First-principles data

Crystal	Symmetry	Case	Functional	Remark	Result
reaction MoCp2(NH)* → MoCp(NH)* + (Cp)* on Mo/N-terminated β-Mo2N(001)	-	-	r²SCAN+rVV10//rev-vdW-DF2	the same calculation in rev-vdW-DF2 missed its lab check; the program warned about an electronic state; the barrier may be far too high, as the path may not begin at the reactant's lowest pose	activation barrier relative to the adsorbed reactant 0.67 eV
oxidation of the Si-Si bond in the silicon cluster model SiH2(OH)-SiF3 by H2O2 in aqueous solution	-	3 more waters included explicitly, 1 mol dm⁻³ etchant, oxidation proceeds stepwise	LC-ωPBE-D3(BJ)/SMD//B3LYP-D4	this method missed its lab check; the change with temperature is unreliable	log₁₀(k_TST/s⁻¹) per bond (80 °C, [etchant] = 1 M) 1.2
addition reaction WOF4 + BH3 → WH(BH2O)F4 in the gas phase	-	-	PBE0-D3(BJ)//ωB97X-D3(BJ)	not checked against measurements	H(TS) − ΣH(isolated starting reactants) at 298 K for step 2 of 2 on the singlet path -8.0 kJ mol⁻¹
the gas-phase dissociation tBuNH2 → tBu + NH2	-	parent molecule: tert-butylamine	B2GP-PLYP-D3(BJ)//ωB97X-D3(BJ)	not checked against measurements	bond strength (BDE, 0 K) 3.49 eV
dimerized Si(100) (2×1) with a single Br chemisorbed on every dimer atom	-	one impact of a neutral 35 eV Ar atom, incident along the normal, aimed at a point 0.1 Å from the highest Si atom, on a line that passes 0.77 Å from Br 2.1 Å above the top and 0.10 Å from Si at the top, slab at 0 K, at the moment of the greatest force on the projectile	r²SCAN molecular dynamics	one trajectory, not a mean	force on the incident particle 52.5 eV/Å; d(projectile–nearest Br) 1.55 Å; projectile depth below the topmost host atom (negative if above) -3.19 Å; kinetic energy carried by the projectile 10.49 eV
cubic AlAs	F-43m	non-dissociated screw dislocation, Burgers vector 1/2⟨110⟩, line along ⟨110⟩, core structure: glide set, reconstructed with a double period, dipole array with cores 20 Å apart	r²SCAN	the same calculation in HSE06 missed its lab check	highest occupied electronic state referenced to the bulk valence band edge (bulk Eg = 1.81 eV) 0.23 eV; lowest unoccupied state above the bulk valence band maximum, for a bulk band gap of 1.81 eV 1.44 eV
a vacancy of N at the 180° domain wall on (11-20) in wurtzite AlN	-	the armchair inversion boundary, charge +1, one defect per 107 Å² of wall	r²SCAN on r²SCAN+rVV10 geometries	not checked against measurements; uncorrected for its images' field, which can attract the wall	trapping energy of the defect at the domain wall, positive if attractive 0.217 eV; unsigned energy difference of the defect between the two domains 0.000 eV
CH3C(O)O(ads) → CH2C(O)O(ads) + H(ads) on the Ni(111) surface	-	-	rev-vdW-DF2	this method missed its lab check	activation barrier relative to the adsorbed reactant 1.21 eV
4-formula-unit SrTiO3 perovskite supercell with 3 Ba substituted for Sr	-	lowest arrangement found, (001) film clamped to the lattice of SrRuO3, space group P4mm, pseudocubic axes a ≤ b	GGA-PBEsol	not checked against measurements; for one orientation of the dopants	a 3.900 Å; b lattice parameter 3.900 Å; c 4.061 Å; V_cell/Z 61.76 Å3; average inter-octahedral bond angle at the shared anions 173.8 deg
layered hexagonal (held flat) AlN with B on 4.17% of the cation sites	-	clamped to the wurtzite phase's (0001) plane at -1% biaxial strain, one quasi-random Al46B2N48 cell	r²SCAN+rVV10	-	cell volume normalised by the number of cation sites 18.37 Å3; lattice parameter ratio c/a 1.493; σin-plane, mean (+ tensile, − compressive) -38.0 GPa
amorphous Si3N4 with 4.3 NH2 and 4.3 NH per nm²	-	reaction N-H* + Ru(EtCp)2 → N-Ru(EtCp)* + EtCpH (Ru(EtCp)2 = bis(ethylcyclopentadienyl)ruthenium) at a full inhibitor layer of butyltrihydroxysilane (bound by Si(nBu)(OH)3 + NH2* → SiC4H11O3* + NH3; 3.4 per nm²), less one molecule per cell,, 1.16 nm² cell	HSE06-D3(BJ)//r²SCAN+rVV10	not checked against measurements; its edge-sharing tetrahedra may be unusually reactive; one patch of a glass that a learned potential made; the reference layer relaxed to a lower form; the slab has a lower form	reaction energy to the adsorbed products, relative to the separated reactants 1.86 eV
Ge	-	C_i	r²SCAN	the spin is unsure; a lower state may be missing	unpaired-electron count n_unp at a net charge of +1 1; unpaired-electron count n_unp at a net charge of 0 0.0; unpaired-electron count n_unp at a net charge of -1 1; C local moment for q = +1 (PAW sphere) 0.38 Bohr magnetons; C local moment for q = -1 (PAW sphere) 0.36 Bohr magnetons